First-principles data

| Crystal | Symmetry | Functional | Result |
|---|---|---|---|
| Al3SbP2 | I-4m2 | r²SCAN+rVV10 | enthalpy of formation -0.50 eV/atom |
| FeSn₃ | Cmce | DFT (r2SCAN) | modulus of elasticity in shear 34 GPa; E 86 GPa |
| Hf₄Ge₅Se₅ | I4mm | r²SCAN+rVV10 | magnetization M 0.00 Bohr magnetons per atom |
| Na₂Ni₃O₇ | P-1 | r²SCAN+U | percentage of total facet area from the dominant form in the equilibrium morphology 31 %; degree of flatness of the equilibrium particle shape 1.84; elongation of the Wulff shape 1.03; sphericity of the Wulff shape 0.86 |